First-principles data

## zinc germanium phosphide [P-4m2]
r2SCAN results
density: 4.17 g/cm³
energy above competing phases: 27 meV/atom
cohesive energy: 3.29 eV/atom
lab value: ZnGeP2 (chalcopyrite, I-42d): density 4.18 g/cm³ (298 K, X-ray)

## Sc27GeN24 [P4/mmm]
r2SCAN results
density: 4.26 g/cm³
energy above competing phases: 16 meV/atom
cohesive energy: 6.42 eV/atom
states at Fermi level: 0.16 per eV per atom

## Cu2GaAlTe4 [I-4]
r2SCAN results
density: 5.57 g/cm³
energy above competing phases: 1 meV/atom
cohesive energy: 3.30 eV/atom

## BaCa2Ru2O7 [Cmc2_1]
r2SCAN results
density: 5.75 g/cm³
energy above competing phases: 51 meV/atom
cohesive energy: 5.44 eV/atom
states at Fermi level: 0.22 per eV per atom

## Y3Ga5O12 garnet
r2SCAN results
density: 5.79 g/cm³
energy above competing phases: -49 meV/atom
cohesive energy: 5.85 eV/atom
lab value: density 5.79 g/cm³ (garnet, single crystal, 298 K)

## RbBa3Si4 [Pmmn]
r²SCAN+rVV10 results
density: 3.98 g/cm³
energy above competing phases: 59 meV/atom
cohesive energy: 3.75 eV/atom
states at Fermi level: 0.35 per eV per atom

## K2NiCu4F2 [P4/nmm]
r2SCAN results
density: 5.20 g/cm³
energy above competing phases: 190 meV/atom
cohesive energy: 3.74 eV/atom
states at Fermi level: 0.28 per eV per atom

## SrNb2O4 [Pbcm], non-spin-polarized
r2SCAN results
density: 5.97 g/cm³
cohesive energy: 6.61 eV/atom

## lead pyroarsenate [Imma]
r2SCAN results
density: 8.34 g/cm³
energy above competing phases: 211 meV/atom
cohesive energy: 4.06 eV/atom
lab value: Pb2As2O7 (phase not stated): density 6.85 g/cm³ (given as specific gravity)

## Cd13In2Se16 [I-42m]
r²SCAN+rVV10 results
density: 5.57 g/cm³
energy above competing phases: 25 meV/atom
cohesive energy: 2.82 eV/atom

## Hf4Sb2Te3S8 [P3]
r²SCAN+rVV10 results
density: 5.38 g/cm³
energy above competing phases: 59 meV/atom
cohesive energy: 5.05 eV/atom

## chalcopyrite BeSiAs2
r2SCAN results
density: 4.09 g/cm³
energy above competing phases: -116 meV/atom
cohesive energy: 3.84 eV/atom

## CuGaSi2O6 [C2/c]
r2SCAN results
density: 3.51 g/cm³
energy above competing phases: 87 meV/atom
cohesive energy: 5.64 eV/atom

## Tl11CuPa4F32 [Pm]
PBE0 results
density: 6.65 g/cm³
energy above competing phases: 16 meV/atom

## CsBe6Si9P15 [C2/m]
r²SCAN+rVV10 results
density: 2.67 g/cm³
energy above competing phases: 13 meV/atom
cohesive energy: 4.32 eV/atom

## NaIr4Si4 [P4/mmm]
r2SCAN results
density: 11.29 g/cm³
energy above competing phases: 113 meV/atom
cohesive energy: 5.93 eV/atom
states at Fermi level: 0.12 per eV per atom

## actinium chloride [P6_3/m]
r²SCAN+rVV10 results
density: 4.84 g/cm³
energy above competing phases: -1471 meV/atom
cohesive energy: 4.91 eV/atom
lab value: density 4.81 g/cm³ (hexagonal, 293 K)

## Cs2CdSnO4 [I-4]
r2SCAN results
density: 5.50 g/cm³
cohesive energy: 3.71 eV/atom

## NaLaCo2O5 [P2_12_12_1]
r²SCAN+U results
density: 5.25 g/cm³
energy above competing phases: 102 meV/atom

## Li6Sr2HgO6 [R-3]
PBEsol results
density: 5.00 g/cm³
energy above competing phases: 79 meV/atom

## PtRhO2 [R-3m]
r2SCAN results
density: 11.53 g/cm³
energy above competing phases: 6 meV/atom
cohesive energy: 4.89 eV/atom
states at Fermi level: 0.09 per eV per atom

## MnN [I4/mmm]
r2SCAN results
density: 5.17 g/cm³
cohesive energy: 4.41 eV/atom
states at Fermi level: 0.332 per eV per atom

## KDyP2O7·2H2O [P2_1/c]
r2SCAN results
density: 3.29 g/cm³
energy above competing phases: 36 meV/atom

## TaPt5Al [P4/mmm]
r2SCAN results
density: 17.74 g/cm³
energy above competing phases: 4 meV/atom
cohesive energy: 6.53 eV/atom
states at Fermi level: 0.19 per eV per atom